Computed values

Compound	Space group	System	Theory	Remark	Result
Li3VSe4	I-42m, tetragonal	-	HSE06	-	calculated band-gap energy 2.11 eV
Ge6B7As6N7	P-6, hexagonal	-	r2SCAN	-	net spin moment 0.00 Bohr magnetons per atom
Y9Bi5O5	P4/n, tetragonal	-	r²SCAN+rVV10	-	volume per atom 23.1 A^3/atom
Ba3Sr3CuSb2	P-62m	(11-20) surface	r2SCAN	-	surface energy γ 0.47 J m⁻²
Hf3TaFe4Sn4	P-43m, cubic	-	r2SCAN	-	net spin moment 0.58 Bohr magnetons per atom
NiAs-type NiTe (10-11) surface	-	-	r2SCAN	-	WF 4.71 eV
OsGa2	Fddd	-	r²SCAN+rVV10	-	modulus of elasticity in shear 112 GPa; modulus of elasticity in tension 284 GPa
PbSn3O8	P2/m, monoclinic	-	r²SCAN+rVV10	the crystal is unstable	reaction energy for O2 evolution 0.37 eV per molecule